Calculated properties

PBEsol at r2SCAN's lattice predicts that the scandium-carbon pair (Sc_Hf–C_O) in ferroelectric orthorhombic hafnia (q = +3, 3-coordinate O site, point group C1) has a mean separation of the defect's carbon atom from 2 neighbouring oxygen atoms of 1.321 Å.

TASK predicts that N replacing O near the interface between an Al2O3 overlayer and GaN(0001) (a-Al2O3/GaN(000-1) N-face, interface 2, 1.8 Å into the a-Al2O3, site bonded to 3 Al) (remark: one site in one model; one charge is only metastable; the glass itself may hold the carrier; the same calculation in HSE06 missed its lab check) has a thermodynamic charge-state transition energy (+1/0) from the valence band top of GaN of -0.26 eV.

rev-vdW-DF2 gives the band of the symmetric N-C stretch of CH3 bonded to N (one mode per cell) at the reacting site after the step SiMe3(NMe2) → SiMe3* + NMe2* on bare copper (110) substrate (lateral cell size 1.1 nm²) (remark: such values missed their lab check in r2SCAN+rVV10; the product may have lower forms) a harmonic normal-mode frequency of 911 1/cm.

DD-r2SCAN gives the vacancy-hafnium pair (v_Ga–Hf_In) in InGaZnO4 (IGZO) (space group P2/m) (ordered cations, on the In site with 6 O neighbours (mean 2.19 Å), spin 0 μB at q = +2 and 1 μB at q = +1, metastable configuration at q = +2 and +1) (remark: the same atoms are lower as another defect; the spin is unsure; may be a broken-symmetry spin state; the carrier changes its orbital on the way; such barriers missed their lab check, and real ones can be far lower) a Marcus barrier height for hole trapping at the defect with charge +1 of 0.00 eV.

r2SCAN+rVV10 predicts that the reaction O-H* + SiCl4 + MeNH2 → O-SiCl3* + MeNH2·HCl (first ligand exchange) on α-cristobalite SiO2(101) at a hydroxyl coverage of 4.9 nm⁻² (one OH per silanol Si) (periodic cell with a 1.63 nm² cross section) has an E_HOMO − E_vac of the slab before the reaction step of -8.31 eV, a lowest unoccupied eigenvalue of the slab prior to the step (E_vac = 0) of -1.59 eV, an energy of the slab's highest occupied state with respect to vacuum after reaction and desorption of any gaseous byproduct of -8.06 eV and a vacuum-referenced LUMO level of the slab after the step and desorption of any gaseous product of -1.55 eV.

r2SCAN+rVV10 gives the short-circuited TiN(111)/Pca2_1-HfO2(001)/TiN(111) heterostructure with each electrode terminated by its Ti plane (8 cation planes thick, rock-salt TiN strained to fit the film, abrupt single-domain model, polarization counted from cubic fluorite, with 1/2 O removed and 1/2 N added for each outermost cation at its top interface, polarized away from the top interface, at the interface that the polarization points toward) (remark: not checked against measurements) a distance along the interface normal from the film's last cations to the 1st electrode layer of 2.60 Å, a first-layer buckling of the electrode of 0.25 Å, an area-normalized Bader charge of the adjacent half-electrode of 4.02 e/nm², an avg. Bader charge, outermost film O of -1.34 e and a height of the film's outermost O atom relative to its last cation plane of 1.40 Å.

r2SCAN on HSE06 geometries gives the fluorine-calcium pair (F_O–Ca_Al) in corundum (aluminum oxide) (charge +1, spin 1/2, about C1 symmetry, nucleus: Al with 6 O at 1.80 to 2.17 Å, 2.17 Å from the atom with the most spin) a ²⁷Al nuclear quadrupole coupling constant (NQCC) of -6.67 MHz and a site spin magnetisation (Voronoi-cell integration) of -0.005 electrons.

a mean-field microkinetic model on RPBE//rev-vdW-DF2 (worse than guessing on published processes) predicts that thermal atomic layer deposition of CoSi2 from CoH(PF3)4, followed by SiCl4 and then H2, on the Si-terminated CoSi2(111) surface (doses: 10 Pa for 2 s then 100 Pa for 10 s then 100 Pa for 10 s, with 5 s purges) (remark: this model missed its lab check; growth from the precursor alone may be false; no growth of CoSi2; that may be false, as this functional puts deposition too far uphill) has a net per-cycle Co growth at 400 °C of 0.00 atoms/nm² and a net per-cycle Si growth at 400 °C of 0.00 atoms/nm².

r2SCAN+rVV10 on rev-vdW-DF2 geometries gives an ordered monolayer of the aminosilane C15H33NSi (O-H* + R-SiMe2(NMe2) → O-SiMe2R* + HNMe2, R = undec-10-enyl) on 4H-polytype SiC(0001) with every topmost Si atom bearing one OH (1-molecule cell, 2.04 molecules/nm²) (remark: not checked against measurements; on the hexagonally stacked one of this polytype's two terraces; the reference surface relaxed to a lower form) an energy change per molecule on reaction of the gas with the uncoated surface (negative if energy is released) of -0.96 eV.

HSE06 predicts that Ag on Si's site in β-Si3N4 (space group P63/m) (charge -1, spin 1, about Cs symmetry, nucleus: Si with 4 N at 1.67 to 1.74 Å, 3.2 Å from the atom with the most spin) (remark: the isotropic part lacks core polarization) has an isotropic HFCC of ²⁹Si of 5.72 MHz and an anisotropic ²⁹Si hyperfine constant b (A∥ = a + 2b) of -0.99 MHz.

RPBE//rev-vdW-DF2 gives the reaction Ir(C2H4)2(acac)(g) + 43/2 O3(g) → Ir(s) + 7 CO2(g) + 2 CO(g) + 43/2 O2(g) + 15/2 H2O(g) (acac: acetylacetonate) (remark: this method missed its lab check, putting depositions too far uphill) a ΔE_elec of reaction of -74.68 eV, a Gibbs free energy change at 200 °C for gaseous reactants and products each at 1 bar of -85.29 eV, a Gibbs free energy change at 300 °C for gaseous reactants and products each at 1 bar of -87.54 eV and a Gibbs free energy change at 400 °C for gaseous reactants and products each at 1 bar of -89.74 eV.

r2SCAN+rVV10 predicts that the band of the skeletal bend at C bonded to O, Ru and W (mixed with the skeletal bend at C bonded to O and W; skeletal bend at W bonded to four C and four Ru; the higher in wavenumber of 2 such; one mode per cell) at the reacting site after the step W(CO)5* → W(CO)4* + CO* (earlier: W(CO)6 dissociates at its bond to CO) on bare Ru(0001) (1.0 nm² cell) (remark: the product may have lower forms) has a weight of the assigned motion in the band of 22 %.

r2SCAN gives the hydrogen-chlorine pair (H_i–Cl_S) in 2H-tungsten disulphide (space group P6_3/mmc) (2H polytype, at the measured lattice, charge -1, Cs symmetry, local vibrational mode: the 3rd highest of 5) a mode frequency (harmonic) of 865 1/cm and a harmonic vibrational frequency of the deuterated defect (H → D) of 619 1/cm.

HSE06 + transition-state theory with a kT/h prefactor gives a Ge dangling bond with two Ge and one Si back-bond near the SiO2/Si0.25Ge0.75(001) interface, the Si0.25Ge0.75 relaxed (0.5 Å into the Si0.25Ge0.75 from interface 2, total charge 0, reaction: Ge• + H2O → Ge-OH + H) (remark: one path at one site in one model; the released atom ends up bonded, not free; an end point may not be fully relaxed; more than one step, with one saddle converged; not checked against measurements) a log10 of the ZPE-corrected forward rate constant in s⁻¹ at 125 °C of -8.8 and a log10 of the ZPE-corrected forward rate constant in s⁻¹ at 400 °C of 0.3.

HISS gives interstitial hydrogen in amorphous indium magnesium oxide (In:Mg = 5:1) (site-averaged value) (remark: a learned potential made the glass; not checked against measurements; some of its traps are shallow in r2SCAN, and may ionise in a larger cell) a charge-state transition level (-/+) under the CBM of -0.77 eV and an energy of the conduction band minimum relative to the (+1/-1) transition level, after any downhill hop at each charge of -0.76 eV.

HSE06 on r2SCAN geometries predicts that an O atom (bonded to 1 In and 3 Zn; 3.11 Å from the defect) at an O vacancy (charge 0; the missing O was bonded to 2 In and 2 Zn; nearest metals In at 1.8 Å, Zn at 1.8 Å, Zn at 2.5 Å, In at 2.7 Å and Zn at 3.1 Å) in amorphous oxide of In and Zn in the atomic ratio 1:2 (remark: such values missed their lab check; a learned potential made the glass) has a ¹⁷O quadrupolar coupling constant C_Q of -3.30 MHz.

r2SCAN+rVV10//rev-vdW-DF2 predicts that AlH3(N(CH3)3)* dissociation to AlH3* and N(CH3)3* on a molybdenum (110) surface precovered with 5.3 Br nm⁻² (simulation cell of 1.12 nm² in the surface plane) (remark: the same calculation in rev-vdW-DF2 missed its lab check on clean surfaces' barriers; the layer rearranges into a higher form than its reference, and a lower one may exist; it may split as it lands; only an estimate, as no saddle converged) has an energy barrier for the surface reaction from the adsorbed initial state of 1.97 eV.

r2SCAN on HSE06 geometries predicts that yttrium-site silicon (Si_Y) in C-type yttria (charge 0, spin 1/2, on the Y site with 6 O at a mean 2.28 Å, about C1 symmetry, nucleus: Y with 6 O at 2.22 to 2.75 Å, 3.9 Å from the atom with the most spin) (remark: this charge is never the stable one) has a site spin magnetisation (Voronoi-cell integration) of 0.212 electrons.

ωB97X-D3(BJ) gives gaseous ZrH(vinyl)3⁺ (doublet, rearranged, cation of: hydridotrivinylzirconium) a q_Hirshfeld(Zr) of 0.71 e and a Hirshfeld spin population ρ_spin(Zr) of 0.35.

RPBE-D3//r2SCAN+rVV10 predicts that iPrOH adsorbed on bare GaN(10-10) (coverage 1.01 per nm², intact) (remark: not checked against measurements; at best metastable, as a reacted form is lower in r2SCAN+rVV10) has an E_slab+ads − E_slab − E_ads,free of -1.53 eV.

r2SCAN+rVV10 predicts that the removal of one surface atom as TiBr4(g) on initially clean anatase TiO2(001) after adsorption of 5.5 HBr/nm² (lateral cell area of 1.28 nm²) (remark: not checked against measurements; a rebuilt layer, which a real surface needn't reach; an upper bound; the starting surface has a lower form) has a minimum removal energy over the sites sampled, any ligands coming from the surface of 3.38 eV.

r2SCAN gives interstitial germanium (Ge_i) in bixbyite scandia (ground-state configuration along the migration path) (remark: an unsure charge correction; not checked against measurements) a relaxation volume at charge +4, Fermi level at the top of the valence band of 12.6 Å^3 and a relaxation volume for q = +4, EF at the CBM of 17.9 Å^3.

HSE06 ΔSCF on r2SCAN+rVV10 geometries predicts that an N atom (in C6H18N3Ta; bonded to 2 C and Ta; one of 3 alike) of the adsorbed product of the step O-H* + O-Ta(NMe2)4* → (O)2Ta(NMe2)3* + HNMe2 (earlier: Ta(NMe2)5 binds at O-H and loses NMe2 as HNMe2) on a-Ta2O5 (4.7 OH/nm²) (θ = 0.79 nm⁻²) (remark: its lab check passed, but had no case like this; one small patch, and a learned potential made the glass; the surface is metastable, as it has a lower form; the product may have lower forms) has a N 1s BE (vs. E_vac of the adsorbate-free surface, one-point calibration to experiment) of 403.74 eV.

r2SCAN+rVV10 gives Sr:HfO2 in the antipolar Pbca phase, 6.25 cation% Sr, with compensating V_O on 3.12% of O sites (in-plane lattice fixed to the polar phase's (111) plane at 0% biaxial strain, most stable orientation of this phase, one Hf30Sr2O62 special quasirandom structure) (remark: not checked against measurements) a film energy relative to the polar orthorhombic phase (Pca2_1) film of -25.4 meV per formula unit.

HISS predicts that aluminum-site magnesium (Mg_Al) in rhombohedral LAO (space group R-3c) (spin magnetic moments of 1 and 0 μB in charge states 0 and -1, respectively) (remark: such values missed their lab check) has an effective phonon energy ħΩ in charge state 0, along the 0/-1 configuration coordinate of 30 meV, a Franck–Condon shift dFC in charge state -1, from the geometry of charge state 0 of 1.57 eV, a mean number of phonons emitted (Huang–Rhys factor) on relaxing in charge state -1 from the charge 0 geometry of 39, an effective phonon energy ħΩ in charge state -1, along the 0/-1 configuration coordinate of 36 meV and a spectral width of the emission at T = 0 K (e⁻ capture, initial q = 0) of 0.67 eV.

r2SCAN molecular dynamics predicts that one impact of a neutral 5 eV F atom on bromine-terminated silicon (100) in the 2×1 reconstruction (one Br at each end of every dimer) (normal incidence, aim point 0.1 Å from the highest-lying Si, line–atom distances 0.77 Å (Br, 2.1 Å above top) and 0.10 Å (Si, at top), 0 K slab, depth = distance below the highest host atom, negative when above) (remark: one trajectory, not a mean) has an E_kin of the projectile at 1.2 fs of 5.45 eV, an E_kin of the projectile at 9.7 fs of 5.54 eV, an E_kin of the projectile at 18 fs of 5.71 eV, an E_kin of the projectile at 26.5 fs of 4.16 eV, an E_kin of the projectile at 31.2 fs of 1.86 eV and an E_kin of the projectile at 40.4 fs of 3.18 eV.

RPBE//rev-vdW-DF2 predicts that the surface reaction PtCl2(CO)2* → PtCl(CO)2* + Cl* over PtSi(011), Si-terminated, axes b < a < c, with a preadsorbed I density of 5.7 per nm² (simulation cell of 1.58 nm² in the surface plane) (remark: the surface itself rearranges; it may split as it lands; the barrier may be far too high, as the top wasn't joined to the reactant; no saddle, as the path falls straight to the products; the reactant is unbound in this method, so this means little) has a proposed-path barrier height above the adsorbed initial state of 1.94 eV.

r2SCAN-D4//ωB97X-D3(BJ) gives the gas-phase reaction TaBr3Cl2 + HCl → TaBr2Cl3 + HBr (remark: the same calculation in ωB97M-V missed its lab check on activation energies) an enthalpic barrier at 298 K from infinitely separated reactants along the singlet reaction path of 1.6 kJ mol⁻¹.

r2SCAN+rVV10 predicts that single Mo atom on suspended single-layer 1H-MoTe2 with one V_Te in the top face (adsorption from the upper side, relaxed) has a Bader effective charge of Mo, positive for electron loss of 0.37 e, a m_Hirshfeld(Mo) of 0.00 μB, a total magnetisation of 0.0 μB, a smallest Mo···Mo distance of 2.42 Å and a shortest Mo-Te distance of 2.76 Å.

LDA on r2SCAN+rVV10 geometries gives a shorted capacitor of wurtzite Zn0.67Mg0.33O (0001) between Pd(111) electrodes (8 cation planes thick, ordered alloy with zigzag chains of the rarer cation, fcc Pd strained to fit the film, abrupt single-domain model) (remark: the same calculation in r2SCAN+rVV10 missed its lab check; sensitive to spin; includes any change in the interface's bonding) a ΔΦB for electrons (P away from electrode − P toward electrode) of -0.19 eV.

TASK on r2SCAN geometries gives anatase TiO2:Hf (I41/amd) with Hf_Ti on 3.12% of Ti sites, 9.1×10²⁰ cm⁻³ (neutral dopants in a periodic supercell, undoped r2SCAN lattice parameters, without SOC) (remark: the same calculation in HSE06 missed its lab check) a calculated change in Eg with doping (host-like valence edge to host-like conduction edge) of 0.038 eV.

LDA on r2SCAN+rVV10 geometries predicts that a capacitor at V = 0 (film: wurtzite Al0.67Sc0.33N (0001), both electrodes: TiN (111) with Ti termination) (8 cation planes thick, ordered alloy with zigzag chains of the rarer cation, rock-salt TiN strained to fit the film, abrupt single-domain model, with 1/3 H added for each outermost cation at its top interface, polarized toward the top interface) (remark: not checked against measurements; the electrode is strained by up to 5.6%; includes any change in the interface's reconstruction) has a ΔE relative to the stoichiometric interface, H2 reference at 0 K, uncorrected of -1.26 eV per H added.